According to PET-OMAD-S (machine-learned potential), Ta3WMo2 (Cmmm) has a volume of 16.4 Å³/atom.
At the PBEsol+U+SOC level, the (010) surface of InMoO4 (Cmmm) (d_slab = 6.8 Å) shows an electron affinity of 5.03 eV.
According to HSE, the (110) surface of FeTa5 (P4/mmm) (d_slab = 9.0 Å) has a density of states within about 0.2 eV of the Fermi level of 0.732 states/eV per atom, a spin polarisation near the Fermi level of -6.73 % and a largest spin moment on one atom of 2.493 μB.
At the r2SCAN+SOC level, the (11-20) surface of SrLaPt2As2 (P-3m1) (4.3 Å film) shows a work function of 3.52 eV.
At the GGA-PBEsol level, Al4CuNiEu2 (Pm) shows a volume of 18.9 Å³/atom.
At the r2SCAN+SOC level, a neutral H interstitial in PtAgF6 (R-3) (32-atom cell) shows a density of states within about 0.4 eV of the Fermi level of 0.582 states/eV per atom.
According to vdW-DF2, the (110) surface of TiNb (I4/mmm) (8.2 Å film) has a work function of 3.91 eV.
At the r²SCAN level, the (10-10) surface of GaCoZr (P-62m) (d_slab = 7.9 Å) shows a work function of 4.06 eV.
At the HSE level, a neutral Hg-on-Zn antisite (site 2 of 5) in Hg3Zn5S4Se4 (Pm) (32-atom cell, from the pure elements) (remark: doubtful: it includes the strain energy of another functional's geometry) shows a formation energy of 1.41 eV.
At the r²SCAN level, an Ag dopant on a Cu site (Ag_Cu) (site 2 of 3) in Zn4Cu3Ti (P4/mmm) (1/12 substitution) shows a density of states within about 0.4 eV of the Fermi level of 0.477 states/eV per atom.
At the HSEsol level, the (001) surface of Al7NiTi4 (Immm) (d_slab = 6.0 Å) (remark: doubtful: it includes the strain energy of another functional's geometry) shows a surface energy of 2.06 J/m2.
According to BLYP, TiZrGe (I4/mmm) has a density of states within about 0.2 eV of the Fermi level of 0.995 states/eV per atom.
According to r²SCAN, an As dopant on a Cu site (As_Cu) in ZnCu2GeTe4 (I-42m) (1/8 substitution) has a lattice constant a of 6.110 Å, a lattice constant c of 12.08 Å, a mean distance from the doped site to its 4 nearest neighbours of 2.814 Å and a change in volume per atom of 3.590 %.
At the HSE level, ZrGe (Cmcm) (remark: doubtful: it includes the strain energy of another functional's geometry) shows a formation energy of -0.91 eV/atom.
According to SCAN+rVV10, Ca2CuAl3 (P63/mmc) has a density of states within about 0.4 eV of the Fermi level of 0.387 states/eV per atom.
According to GGA-PBEsol, a neutral Co vacancy in Fe7Co (I4/mmm) (32-atom cell) has a density of states within about 0.4 eV of the Fermi level of 0.974 states/eV per atom, a spin polarisation near the Fermi level of 19.62 %, a net spin moment of the cell of 67.48 μB and a largest spin moment on one atom of 2.394 μB.
According to HSE, a (10-10) film of Mn2AlO6 (about 8 Å thick (on the ordered crystal's own axes), with Cr for the outermost Mn) (remark: doubtful) has a net magnetic moment of 0.22 μB/atom.
According to vdW-DF3-opt2, HfCuP2 (P4/nmm) has a density of states within about 0.4 eV of the Fermi level of 0.283 states/eV per atom.
According to GGA-PBEsol, an As dopant on an O site (As_O) (6-fold site) in Ir2Ba4O9 (P-3m1) (1/18 substitution) has a density of states within about 0.4 eV of the Fermi level of 0.491 states/eV per atom, a spin polarisation near the Fermi level of -7.12 %, a net spin moment of the cell of 3.806 μB and a largest spin moment on one atom of 0.817 μB.
According to HSEsol, the (100) surface of orthorhombic Pt3Si (d_slab = 13.8 Å) has a density of states within about 0.2 eV of the Fermi level of 0.263 states/eV per atom.
According to GGA-PBEsol, a Re dopant on a Zn site (Re_Zn) in LN-type TiZnO3 (1/8 substitution) has a net spin moment of the cell of 0.997 μB.
At the GGA-PBEsol level, V substituting for Ir in CrIr3 (Pm-3m) (1 in 24) shows a density of states within about 0.4 eV of the Fermi level of 0.808 states/eV per atom, a spin polarisation near the Fermi level of 30.51 %, a net spin moment of the cell of 9.001 μB and a largest spin moment on one atom of 1.640 μB.
At the GGA-PBEsol level, Fe2CuMn3Ge6 (C2/m) shows a net magnetic moment of 0.60 μB/atom.
At the HISS+SOC level, the (010) surface of BiIn3S6 (P21/m) (5.8 Å film) shows a theoretical smallest direct gap of 1.828 eV.
According to HISS, a neutral native La interstitial (La_i) in Cu3La4S4O4 (Fmm2) (30-site supercell) has a density of states within about 0.4 eV of the Fermi level of 0.092 states/eV per atom.
According to r2SCAN+SOC, the (110) surface of AuPtScMg (F-43m) (d_slab = 6.9 Å) has a density of states within about 0.2 eV of the Fermi level of 0.561 states/eV per atom.
At the rVV10 level, a Sc dopant on a vanadium site (Sc_V) (next to 4 Se and 2 Te) in ordered MoVSe3.5Te0.5 (Cm) (1/4 substitution) shows a density of states within about 0.4 eV of the Fermi level of 0.353 states/eV per atom, a spin polarisation near the Fermi level of 26.32 %, a net spin moment of the cell of 2.936 μB and a largest spin moment on one atom of 1.011 μB.
At the r²SCAN level, a Rh dopant on an In site (Rh_In) in fluorite-type In2Au (1/16 substitution) shows a lattice constant a of 6.526 Å, a mean distance from the doped site to its 4 nearest neighbours of 2.857 Å and a change in volume per atom of -2.392 %.
At the r2SCAN+D3(BJ)-ATM level, an Ag dopant on a Ti site (Ag_Ti) in Pd3Ti2 (C2/m) (1/12 substitution) (remark: doubtful: it includes the strain energy of another functional's geometry) shows a substitution energy of 0.91 eV.
According to HSE, Ta2Hf2CN3 (P-3m1) (remark: doubtful: it includes the strain energy of another functional's geometry) has a formation energy of -1.33 eV/atom.
According to GGA-PBEsol, LiSrBi (P4/nmm) (remark: without LO-TO splitting) has a highest zone-center phonon frequency of 342 cm-1.
At the GGA-PBEsol level, the (11-20) surface of InZnMg (P-6m2) (d_slab = 6.9 Å) shows a surface energy of 0.70 J/m2.